formula  space group  method  result
tetragonal Sc2PtGe2  P4/mbm  r2SCAN meta-GGA  density of states at the Fermi level with spin-orbit coupling 0.40 per eV per atom
orthorhombic TiFeCoNi  Pmmm  r2SCAN meta-GGA  electric field gradient Vzz at Ti 0.40 ×10²¹ V/m²; Ti-site field-gradient asymmetry parameter 0.43; unsigned quadrupole coupling constant (QCC) of Ti 2.37 MHz; highest ν_NQR(Ti) 0.498 MHz; electric field gradient Vzz at Fe 4.10 ×10²¹ V/m²; Fe-site field-gradient asymmetry parameter 0.39